PBE run on Ni3Pd3GeSi2 (P3, trigonal), Bi_Si center (next to 3 Ni and 6 Pd), 1 in 6 finished: cell length a = 6.332 angstrom, lattice parameter c = 3.547 angstrom, ⟨dNN⟩ (dopant site, 9-fold coordination) = 2.698 angstrom, relative variation of the volume per atom = 4.367 %
rev-vdW-DF2 run on ZrTi2S3Se3 (P3m1, trigonal), As_Se center (site 1 of 3), 8.33% As finished: cell length a = 3.534 angstrom, lattice parameter c = 17.56 angstrom, ⟨dNN⟩ (dopant site, 3-fold coordination) = 2.615 angstrom, relative variation of the volume per atom = -1.014 %
PBE run on hcp cobalt finished: cell length a = 2.493 angstrom, lattice parameter c = 4.023 angstrom, D_calc = 9.041 g/cm3, mean nearest-neighbour distance = 2.473 angstrom, shortest interatomic distance = 2.473 angstrom; vs expt.: a = 2.507 Å (hcp, bulk), density = 8.9 g/cm³ (hexagonal, 298 K)
PBEsol run on ZrGeO4 (I41/a) finished: cell length a = 4.872 angstrom, lattice parameter c = 10.52 angstrom, D_calc = 6.059 g/cm3, mean nearest-neighbour distance = 1.849 angstrom, shortest interatomic distance = 1.793 angstrom; vs expt.: a = 4.87, c = 10.57 Å (scheelite type)
PBEsol run on ordered Ge0.4Si0.6 (C2/m, monoclinic) finished: cell length a = 20.31 angstrom, unit cell dimension b = 3.918 angstrom, lattice parameter c = 5.527 angstrom, D_calc = 3.601 g/cm3, mean nearest-neighbour distance = 2.370 angstrom, angle β between the conventional lattice vectors a and c = 105.8 °
PBEsol run on YSc3O6 (R3) finished: cell length a = 5.480 angstrom, lattice parameter c = 14.44 angstrom, D_calc = 4.240 g/cm3, mean nearest-neighbour distance = 2.096 angstrom, mean interatomic distance between scandium and its 6 nearest neighbouring atoms = 2.121 angstrom
PBE run on ordered Sc0.75Al0.25N (I4/mmm, tetragonal), Sn_Sc center (site 2 of 2), 1 in 12 finished: cell length a = 4.449 angstrom, lattice parameter c = 8.819 angstrom, ⟨dNN⟩ (dopant site, 6-fold coordination) = 2.247 angstrom, relative variation of the volume per atom = 0.209 %
PBEsol run on ZnCdSeTe (R3m, rhombohedral) finished: cell length a = 4.290 angstrom, lattice parameter c = 20.98 angstrom
r2SCAN run on Nb2TaK3O9 (Cm, monoclinic), N_O center (site 6 of 6), 11.1% N finished: cell length a = 5.669 angstrom, unit cell dimension b = 5.668 angstrom, lattice parameter c = 12.22 angstrom, ⟨dNN⟩ (dopant site, 2-fold coordination) = 2.057 angstrom, relative variation of the volume per atom = 1.362 %
PBE run on ordered InSb0.75P0.25 (P-43m, cubic) finished: cell length a = 6.471 angstrom
r2SCAN run on ordered Sn0.5Si0.5O2 (Cmmm, orthorhombic) finished: cell length a = 6.254 angstrom, unit cell dimension b = 6.426 angstrom, lattice parameter c = 2.950 angstrom, D_calc = 5.903 g/cm3, mean nearest-neighbour distance = 1.834 angstrom, shortest interatomic distance = 1.753 angstrom
PBE+D3(BJ) run on ordered SnS1.25Se0.75 (Pm, monoclinic), Cl_Se center (site 3 of 3), 1 in 6 finished: cell length a = 6.481 angstrom, unit cell dimension b = 3.739 angstrom, lattice parameter c = 11.77 angstrom, ⟨dNN⟩ (dopant site, 3-fold coordination) = 2.781 angstrom, relative variation of the volume per atom = -0.030 %
PBE+D3(BJ) run on ε-indium monoselenide, I_Se center (site 2 of 2), 1 in 16 finished: cell length a = 4.054 angstrom, lattice parameter c = 16.60 angstrom, ⟨dNN⟩ (dopant site, 3-fold coordination) = 3.019 angstrom, relative variation of the volume per atom = 1.784 %
LDA run on CuInO2 (copper indium oxide) (P6_3/mmc, hexagonal) finished: cell length a = 3.262 angstrom, lattice parameter c = 11.40 angstrom
PBE run on SnSi4C5 (R3m), N substituting for C (site 2 of 5), 1 in 15 finished: cell length a = 3.187 angstrom, lattice parameter c = 39.34 angstrom, ⟨dNN⟩ (dopant site, 4-fold coordination) = 1.957 angstrom, relative variation of the volume per atom = -0.614 %
r2SCAN+D3(BJ) run on ReMoNbS6 (Cm, monoclinic) finished: cell length a = 12.47 angstrom, unit cell dimension b = 3.191 angstrom, lattice parameter c = 9.592 angstrom, D_calc = 5.781 g/cm3, mean nearest-neighbour distance = 2.398 angstrom, angle β between the conventional lattice vectors a and c = 121.3 °
PBEsol run on Hf3NbO8 (Pmm2) finished: cell length a = 3.551 angstrom, unit cell dimension b = 7.088 angstrom, lattice parameter c = 5.089 angstrom
r2SCAN run on In6As5Sb (Pm), Se substituting for As (site 4 of 5), 1 in 10 finished: cell length a = 7.643 angstrom, unit cell dimension b = 4.400 angstrom, lattice parameter c = 10.73 angstrom, ⟨dNN⟩ (dopant site, 4-fold coordination) = 2.768 angstrom, relative variation of the volume per atom = 1.563 %
PBEsol run on Sn2Si4C3Ge3 (Pmm2), Al substituting for Si (next to 4 Ge), 1 in 8 finished: cell length a = 3.570 angstrom, unit cell dimension b = 11.22 angstrom, lattice parameter c = 5.137 angstrom, ⟨dNN⟩ (dopant site, 4-fold coordination) = 2.386 angstrom, relative variation of the volume per atom = 0.434 %
PBE run on 2H-CuGaO2 (P63/mmc), Mn substituting for Cu, 1 in 8 finished: cell length a = 3.015 angstrom, lattice parameter c = 11.62 angstrom, ⟨dNN⟩ (dopant site, 2-fold coordination) = 1.903 angstrom, relative variation of the volume per atom = 0.586 %
PBEsol run on Co3O4 (cobalt(II,III) oxide) (Fd-3m, cubic) (remark: not the ground state) finished: cell length a = 7.982 angstrom; vs expt.: a = 8.11 Å (spinel)
PBEsol run on PbSnF4 (lead tin fluoride) (C222_1, orthorhombic), In_Sn center, 1 in 4 finished: cell length a = 7.173 angstrom, unit cell dimension b = 7.281 angstrom, lattice parameter c = 7.985 angstrom, ⟨dNN⟩ (dopant site, 4-fold coordination) = 2.176 angstrom, relative variation of the volume per atom = -0.972 %
PBE+D3(BJ) run on In3GaTe2Se2 (P3m1), Si substituting for In (next to 1 Ga and 3 Te), 8.33% Si finished: cell length a = 4.092 angstrom, lattice parameter c = 16.90 angstrom, ⟨dNN⟩ (dopant site, 4-fold coordination) = 2.571 angstrom, relative variation of the volume per atom = -1.095 %
PBEsol run on Ge2ZrTiO8 (C222, orthorhombic) finished: cell length a = 5.312 angstrom, unit cell dimension b = 9.957 angstrom, lattice parameter c = 5.319 angstrom, D_calc = 4.868 g/cm3, mean nearest-neighbour distance = 1.918 angstrom, mean interatomic distance between zirconium and its 6 nearest neighbouring atoms = 2.064 angstrom